{"compound": "Ta diffusion in bulk Rh", "method": "RPBE", "remark": "the same calculation in r2SCAN missed its lab check", "energy of the substitutional Ta above the most stable state of Ta there [eV]": 0.00, "energy of the pair of substitutional Ta and a vacancy on Rh sites above the most stable state of Ta there [eV]": 1.60}